Computed values

| Formula | Space group | Case | Theory | Remark | Result |
|---|---|---|---|---|---|
| RbSmS<sub>2</sub> | #166 | P<sub>S</sub> defect | r²SCAN+rVV10, against HSE06's band edges | 4f levels left out | distance of the deepest charge transition level from the closer band edge 1.32 eV; donor ionization energy 2.31 eV; E<sub>A</sub> − E<sub>V</sub> of the dopant 1.32 eV |
| Mg<sub>2</sub>PN<sub>3</sub> | #36 | B<sub>P</sub> defect | r²SCAN, against HSE06's band edges | - | distance of the deepest charge transition level from the closer band edge 2.00 eV |
| orthorhombic CaZrO<sub>3</sub> | - | Mg<sub>i</sub> defect | r²SCAN, against HSE06's band edges | - | distance of the deepest charge transition level from the closer band edge 0.42 eV |
| PbF2 | Fm-3m | interstitial H | r²SCAN+rVV10, against HSE06's band edges | - | distance of the deepest charge transition level from the closer band edge 2.15 eV; donor ionization energy 2.15 eV; acceptor transition level relative to the valence band maximum 3.56 eV; formation energy of H_i⁺ at the VBM -1.55 eV |